- La$_8$Ir$_3$Pt$_2$ (P-1, triclinic): DFT (r2SCAN) E$_{form}$ -0.82 eV/atom
- Rb$_2$NaMnBr$_6$ (Fm-3m, cubic): r2SCAN+U+rVV10 E$_{form}$ -1.52 eV/atom
- Th$_5$Ge$_4$As (I4/m, tetragonal): DFT (r2SCAN) E$_{form}$ -1.07 eV/atom
- Sr$_8$RhPt$_2$ (C2/m, monoclinic): DFT (r2SCAN) E$_{form}$ -0.45 eV/atom
- CaVAs$_2$O$_7$ (P2$_1$/c, monoclinic): r2SCAN+U E$_{form}$ -2.11 eV/atom
- Ni$_6$SiTe$_2$ (I4mm, tetragonal): DFT (r2SCAN) E$_{form}$ -0.25 eV/atom
- CoNiPd$_2$ (P4/mmm, tetragonal): DFT (r2SCAN) E$_{form}$ 0.03 eV/atom
- K$_2$Hg$_3$Te$_2$ (C2/m, monoclinic): r2SCAN+rVV10 E$_{form}$ -0.59 eV/atom
- Ag$_5$BiO$_5$ (C2/m, monoclinic): DFT (r2SCAN) E$_{form}$ -0.37 eV/atom
- SrLaAu$_{10}$ (Pmmm, orthorhombic): DFT (r2SCAN) E$_{form}$ -0.49 eV/atom
- Ca$_2$AlGe (Amm2, orthorhombic): DFT (r2SCAN) E$_{form}$ -0.57 eV/atom
- Hf2ZnB2 (Cmmm): DFT (r2SCAN) E$_{form}$ -0.75 eV/atom
- C$_{13}$H$_{16}$I$_2$N$_4$O (P-1, triclinic): r2SCAN+rVV10 E$_{form}$ -0.15 eV/atom
- Y$_2$Rh$_3$GaSi$_4$ (P-4m2, tetragonal): DFT (r2SCAN) E$_{form}$ -0.95 eV/atom
- Hf2CS MAX phase (P63/mmc): DFT (r2SCAN) E$_{form}$ -1.49 eV/atom
- Ca$_4$YMg$_5$ (P4/mmm, tetragonal): DFT (r2SCAN) E$_{form}$ -0.08 eV/atom
- Bi3OsO7 (P21): DFT (r2SCAN) E$_{form}$ -1.25 eV/atom
- NiSbSe (Pmn2$_1$, orthorhombic): DFT (r2SCAN) E$_{form}$ -0.32 eV/atom
- C$_{12}$H$_5$Cl$_2$N$_5$O$_7$ (P-1, triclinic): r2SCAN+rVV10 E$_{form}$ -0.03 eV/atom
- BaMnPoO$_6$ (P312, trigonal): DFT (r2SCAN) E$_{form}$ -1.79 eV/atom
- Hf$_4$Mn$_3$Cu (Pmmm, orthorhombic): DFT (r2SCAN) E$_{form}$ -0.03 eV/atom
- Sm$_3$Co$_4$Ge$_{13}$ (Pm-3n, cubic): DFT (r2SCAN) E$_{form}$ -0.32 eV/atom
- Mg$_{30}$ZnTiO$_{32}$ (P4/mmm, tetragonal): r2SCAN+U E$_{form}$ -2.98 eV/atom
- CuCd2(PO4)2 (P-1): r2SCAN+U E$_{form}$ -2.03 eV/atom